First-principles data

## 2H-WSe₂, O substitutional on Se complexed with a P substitutional on Se
r2SCAN results
association energy for (O(Se)–P(Se))⁰ from O(Se)⁰ + P(Se)⁰ (energy released on pairing): 0.01 eV
association energy for (O(Se)–P(Se))⁻ from O(Se)⁰ + P(Se)⁻ (energy released on pairing): 0.04 eV

## monoclinic BiS₂ [No. 12], H interstitial, growth conditions giving the lowest defect formation energy
r²SCAN+rVV10 with HSE06 band edges results
E_f(q = +1, E_F = E_VBM): 0.37 eV
E_f(q = -1, E_F = E_VBM): 2.85 eV

## hexagonal Pr₅Sn₃ (101̄0) [No. 193], top layer PrSn, then Pr and, on the other side, top layer Pr, then Pr and Sn
r2SCAN results
mean surface excess energy per unit area: 0.93 J m-2
directionally averaged mean tensile surface stress f: 0.7 N/m

## fergusonite YNbO₄ [No. 15], H interstitial
HSE06 results
remark: further charges may be stable
charge-state transition level (+/-) referenced to the VBM: 4.08 eV
charge-state transition level (+/-) under the CBM: 1.16 eV

## CaAl2SiO6 [Cc], B on Si's site
r²SCAN with HSE06 band edges results
charge-state transition level (+/0) referenced to the VBM: 0.12 eV
donor ionization energy (+/0): 6.53 eV
acceptor ionization energy (0/-): 1.25 eV
charge-state transition level (0/-) under the CBM: 5.40 eV

## monoclinic Bi₆ZnO₇(PO₄)₂ [No. 5], interstitial Bi
r²SCAN with HSE06 band edges results
remark: further charges may be stable
charge-state transition level (3+/2+) referenced to the VBM: 2.34 eV
charge-state transition level (3+/2+) under the CBM: 1.72 eV
charge-state transition level (2+/+) referenced to the VBM: 3.08 eV
charge-state transition level (2+/+) under the CBM: 0.98 eV

## tetragonal La₄Bi₂O (001) [No. 139], top layer La, then Bi
r²SCAN+rVV10 results
surface energy γ: 0.55 J m-2

## β-Ga₂O₃ [No. 12], F substitutional on O complexed with interstitial O
r2SCAN results
remark: F_O–O_i(-1) has rearranged away from the named sites
association energy for (F(O)–Oᵢ)⁻ from F(O)⁺ + Oᵢ²⁻ (energy released on pairing): 2.85 eV